1. CdO in F-43m, neutral Cd interstitial, 32-atom cell, O-rich: DFT (PBEsol) E_f 3.76 eV
2. Pb6S5Se in P-3m1, trigonal, (10-10) slab, 10.9 Å film: DFT (PBEsol) E_vac − E_VBM 4.84 eV
3. InGaN2 in Pmc2_1, orthorhombic, (010) slab, 11.7 Å film: DFT (PBEsol) E_vac − E_VBM 5.16 eV
4. InGa3Te4 in P3m1, As substituting for Te (site 1 of 4), 25% As: PBE+D3 (remark: doubtful) net magnetic moment of the simulation cell (spin only) 0.101 μB, maximum spin magnetic moment on a single atom 0.059 μB